DFT results

formula; space group; case; functional; remark; result
MgSb2S4; C2/m; -; r²SCAN+rVV10; without LO-TO splitting; top optical phonon 336 cm⁻¹
Ga2Al2GeO8; C2/m; -; DFT (r2SCAN); -; computed least direct gap 3.84 eV
CuMg2GaSe4; I-42m; positive charge carriers (holes); r²SCAN + SOC; -; "Seebeck coefficient at 600 K (doping 1e+18 per cm³) 765 μV/K; Seebeck coefficient at 600 K (doping 1e+19 per cm³) 567 μV/K; Seebeck coefficient at 600 K (doping 1e+20 per cm³) 373 μV/K; Seebeck coefficient at 600 K (doping 1e+21 per cm³) 197 μV/K"
AuRhS2; R-3m; -; DFT (r2SCAN); -; "rms displacement along one axis at 298 K (Au) 0.127 Å; rms displacement along one axis at 298 K (Rh) 0.066 Å; rms displacement along one axis at 298 K (S) 0.075 Å"
AgZnInSe3; Cm; -; HSE06 + SOC; -; "undoped Seebeck coefficient (best conducting, 600 K) -207 μV/K; undoped Seebeck coefficient (best conducting, 900 K) -122 μV/K; undoped Seebeck coefficient (second, 600 K) -677 μV/K; undoped Seebeck coefficient (second, 900 K) -466 μV/K; undoped Seebeck coefficient (third, 600 K) -799 μV/K; undoped Seebeck coefficient (third, 900 K) -548 μV/K"
LaGa3(BO3)4; R32; -; DFT (r2SCAN); -; "mean on site force constant (La) 218 N/m; mean on site force constant (Ga) 270 N/m; mean on site force constant (B) 617 N/m; mean on site force constant (O) 347 N/m"
Sr4Ti3IrO12; P4/m; -; DFT (r2SCAN); -; "rms displacement at 298 K (O, c) 0.089 Å; rms displacement at 298 K (O, perpendicular to c) 0.086 Å"
ZnTaO3F; P-1; evaluated at temperature T = 300 K; DFT (r2SCAN); -; "lattice thermal conductivity within one 100 nm grain (a) 2.9 W/(m K); lattice thermal conductivity within one 100 nm grain (b) 1.8 W/(m K); lattice thermal conductivity within one 100 nm grain (c) 2.6 W/(m K)"
Bi2Te2O7; C2/m; conduction electrons; HSE06 + SOC; -; "highest power factor over relaxation time (300 K) 15 ×10¹⁰ W/(m K² s); highest power factor over relaxation time (600 K) 33 ×10¹⁰ W/(m K² s); highest power factor over relaxation time (900 K) 46 ×10¹⁰ W/(m K² s)"
LiYSe2; R-3m; -; DFT (r2SCAN); -; "mean on site force constant (Li) 14 N/m; mean on site force constant (Y) 126 N/m; mean on site force constant (Se) 90 N/m"
BaAgTeF; P4/nmm; 1s core orbital of fluorine, reference: LiF, in space group 225; DFT (r2SCAN); -; "binding energy shift 2.83 eV; initial state part of the shift 4.57 eV; screening part of the shift -1.74 eV"
BaNb2F12; P1; -; DFT (r2SCAN); -; "largest longitudinal e 0.50 C/m²; largest shear d 46.1 pC/N; largest longitudinal g 380 mV m/N; largest thickness coupling k2 5.9 %; largest shear thickness coupling k2 9.4 %; largest clamped film e31f 0.39 C/m²"
IrGeP; Pmn21; -; HSE06 + SOC; -; "undoped conductivity over relaxation time (300 K) 0.00022 ×10¹⁸ per Ω m s; undoped conductivity over relaxation time (600 K) 0.055 ×10¹⁸ per Ω m s; undoped conductivity over relaxation time (900 K) 0.53 ×10¹⁸ per Ω m s"
wolframite-type GaTaO4; P2/c; at 300 K; DFT (r2SCAN); -; "lattice thermal conductivity (a) 10 W/(m K); lattice thermal conductivity (b) 6.7 W/(m K); lattice thermal conductivity (c) 12 W/(m K)"
Sr3Ca3As4P2; P-62m; -; r²SCAN and r²SCAN+rVV10; signs depend on the cell's orientation; Pockels coefficient (r11) -0.31 pm/V
MgSiF6; R-3; evaluated at temperature T = 600 K; DFT (r2SCAN); -; "frequency below which heat is carried (50%) 83 cm-1; frequency below which heat is carried (90%) 401 cm-1"
InGaTiF6; C2; -; r²SCAN+U+rVV10; -; "energy above hull 172 meV/atom; density 3.66 g/cm³"
LaSn2; Cmmm; -; DFT (r2SCAN); -; "plasma energy (a) 4.8 eV; plasma energy (b) 3.4 eV; plasma energy (c) 4.2 eV"
BiMgVO5; P21/c; evaluated at temperature T = 300 K; DFT (r2SCAN); -; "median free path (heat carriers) 50 nm; median speed (heat carriers) 2.5 km/s; median lifetime (heat carriers) 18 ps"
YWN3; Ama2; positive charge carriers (holes); HSE06 + SOC; -; "Seebeck coefficient at 600 K (doping 1e+18 per cm³) 756 μV/K; Seebeck coefficient at 600 K (doping 1e+19 per cm³) 558 μV/K; Seebeck coefficient at 600 K (doping 1e+20 per cm³) 360 μV/K; Seebeck coefficient at 600 K (doping 1e+21 per cm³) 167 μV/K"
ZnAs; P-1; -; DFT (r2SCAN); -; "mean phonon frequency 148 cm-1; Debye temperature of the mean phonon frequency 284 K; widest phonon gap 0 cm-1; zero point energy 27.5 meV/atom; isochoric specific heat at 298 K 0.338 J/(g K)"
BaGa(BO3)F2; P63/m; positive charge carriers (holes); r²SCAN + SOC; -; "Seebeck coefficient at 300 K (doping 1e+18 per cm³) 773 μV/K; Seebeck coefficient at 300 K (doping 1e+19 per cm³) 575 μV/K; Seebeck coefficient at 300 K (doping 1e+20 per cm³) 376 μV/K; Seebeck coefficient at 300 K (doping 1e+21 per cm³) 179 μV/K"
CaZnAs; C2/m; -; HSE06 + SOC; -; "undoped carriers of each sign (600 K) 3e+16 per cm³; undoped carriers of each sign (900 K) 7.5e+17 per cm³"
SrGaAsO; P63mc; -; r²SCAN + SOC; -; "undoped conductivity over relaxation time (a, 900 K) 0.00027 ×10¹⁸ per Ω m s; undoped conductivity over relaxation time (c, 900 K) 1e-05 ×10¹⁸ per Ω m s"